compound & space group & case & theory & result \\
\hline
Mg$_7$ZnSc$_{16}$O$_{32}$ & P$\bar{4}$3m & - & r2SCAN0 & volume per atom 11.8 A^3/atom \\
Cu$_3$CrSe$_4$ & P$\bar{4}$3m & - & r²SCAN & volume per atom 21.9 A^3/atom \\
ScTi$_2$N$_3$ & Immm & wavelength: 633, thickness: 10 & r²SCAN & lowest principal plasma energy 5.30 eV; median-to-maximum ratio of the plasma frequencies along the three principal axes 0.96; energy width ΔE of the transparent range above the lowest plasmon resonance 0.00 eV; spectral reflectance at 633 nm 71 %; plasmonic quality factor −ε$_1$/ε$_2$ at 633 nm 2.29; lightness in CIE L*a*b* colour space 63 \\
MnPdO$_4$ & P2$_1$/c & (11$\bar{1}$) face & the study of adsorption in HSE06 (starting from r2SCAN's structures) & E$_{ads}$ of NH$_3$ (HSE06) -1.95 eV \\